formula; symmetry; functional; result
intermetallic ZrCu6Zn6; Immm; r2SCAN meta-GGA; "Vzz(Zr) 3.59 ×10²¹ V/m²; zirconium electric field gradient (EFG) asymmetry parameter 0.29; absolute value of the nuclear quadrupole coupling constant of zirconium 15.3 MHz; highest nuclear quadrupole resonance frequency of zirconium 4.51 MHz"
intermetallic SrBi3; Pm-3m; r²SCAN+rVV10; "unscreened Drude plasma frequency ħω_p 6.68 eV; ħω of the lowest plasmon 12.62 eV; plasmonic quality factor −ε1/ε2 at 633 nm 1.2; solar-weighted absorptance of an optically thick sample 23 %; visible transmittance T_vis at a film thickness of 10 nm 23 %; average interband ε₂ between 800 and 2500 nm 46"